With r²SCAN+rVV10, we obtain for the reaction Sb(CH3)3(g) → Sb(CH3)2* + CH3* (dissociative adsorption) at the two atoms of one dimer (bare Si and bare Si) on Si(001) 2x1 (rest of the surface covered with H) (slab area 2.36 nm² per cell) a zero-point correction to the activation barrier (from the adsorbed state) of -0.06 eV, a zero-point correction to the transition-state energy (relative to the separated reactants) of -0.03 eV, a zero-point correction to the adsorption energy before reaction of 0.04 eV and a zero-point correction to the reaction energy (from the separated reactants to the product) of 0.04 eV.